DFT results

DFT (LDA) gives Ag$_2$SnCl$_6$ (space group #148) (remark: doubtful: it includes the strain energy of another functional's geometry) a formation enthalpy of -0.87 eV per atom.

PET-OMat-S (machine-learned potential) predicts that PbSn$_2$HgTe$_4$ (space group #74) (Imma order with 62% unlike pairs) has a formation enthalpy of -0.25 eV per atom.